First-principles data

According to HSE06, Ga substituting for S in free-standing monolayer 2H-MoS₂ has a thermodynamically stable charge state with the Fermi level at mid-gap of 0.00 e, a most positive stable charge state of 1 e and a most negative stable charge state of -1 e.

At the dielectric-dependent range-separated hybrid r²SCAN level, an interstitial Se atom inside a free-standing 2H-WSe₂ monolayer at +2% biaxial strain shows a thermodynamically stable charge state with the Fermi level at mid-gap of 0.00 e, a most positive stable charge state of 2 e and a most negative stable charge state of -1 e.

According to r²SCAN+rVV10, Mn substituting for W in free-standing monolayer 2H-WS₂ has a thermodynamically stable charge state with the Fermi level at mid-gap of 0.00 e.